We ran r²SCAN on orthorhombic NiGe [Pnma] (+2% biaxial strain in the (001) plane) and found that its longest distance from Ni to its first shell of neighbours is 2.799 Å and its strain normal to the (001) plane is -1.958 %.
When Ru3NiAl4 [Cmmm] (+1.6% uniaxial strain along [001]) is calculated with r²SCAN, the longest distance from Ni to its first shell of neighbours is 3.049 Å and the mean transverse strain is -0.445 %.
We ran r²SCAN on monoclinic Ni$_{3}$HfSi$_{4}$ [#6] ((010) in-plane biaxial strain of -1.5%) and found that its longest distance from Ni to its first shell of neighbours is 2.501 Å and its strain normal to the (010) plane is 1.607 %.
When monoclinic Ni$_{2}$Ir$_{4}$W$_{5}$Mo [#8] ((001) in-plane biaxial strain of +2.4%) is calculated with r²SCAN, the longest distance from Ni to its first shell of neighbours is 2.820 Å and the strain normal to the (001) plane is -2.443 %.
When Y2Ni8SiGe [Immm] is calculated with r²SCAN, the longest distance from Ni to its first shell of neighbours is 2.901 Å.
When monoclinic Ni$_{3}$IrGe$_{2}$Si$_{2}$ [#6] ([001] axis strained uniaxially by -2.4%) is calculated with r²SCAN, the longest distance from Ni to its first shell of neighbours is 2.807 Å and the mean transverse strain is 0.770 %.
When SrCa7Ni4 [P1] is calculated with r²SCAN, the longest distance from Ni to its first shell of neighbours is 2.328 Å.
We ran r²SCAN on monoclinic Bi$_{3}$PtNi [#11] ([001] axis strained uniaxially by +0.75%) and found that its longest distance from Ni to its first shell of neighbours is 2.860 Å.